DFT results

- Co2Cu7 in No. 162: EAM (force field) Voigt–Reuss–Hill shear modulus 53.62 GPa, Hill Young's modulus E_H 141.6 GPa, elastic constant C11 226.6 GPa, elastic constant C12 95.24 GPa, elastic constant C13 74.62 GPa, elastic constant C33 242.9 GPa
- Li2ZnSiS2Te2 in C2: DFT-r2SCAN V/N 23.5 Å3/atom
- Rh3Pd in No. 44: DFT-PBEsol density 12.48 g cm⁻³, mean nearest-neighbour distance 2.669 Å, a 2.704 Å, cell length b 8.764 Å, unit-cell edge length c 4.661 Å, average of the 12 shortest interatomic distances from the Rh site 2.692 Å
- AuAgPdSn in No. 40: vdW-DF-cx (remark: doubtful: it includes the strain energy of another functional's geometry) E_f -0.21 eV atom⁻¹
- Ti3NbC2N2 in No. 160, -4.5% uniaxial strain along [11-20], other dimensions held: BEEF-vdW DOS within ~0.2 eV of E_F 0.364 states/eV per atom
- Cs4TiVF10 in No. 12: DFT-HSE06 max. atomic spin moment m_s 1.904 μB
- CsScSe2 in No. 71, at 8 GPa: DFT-HSE06 onset energy of strong light absorption (abs. coeff. 10/μm) 3.141 eV, optical reflectivity at a wavelength of 589 nm 17.80 %, real part of the complex refractive index at 589 nm 2.460, extinction coefficient k at 589 nm 0.001, real part of the complex refractive index at 193 nm 1.999, extinction coefficient k at 193 nm 1.302
- CaWAs3 in C2/m, on the lattice of BaWAs3: DFT-r2SCAN DOS within ~0.2 eV of E_F 0.406 states/eV per atom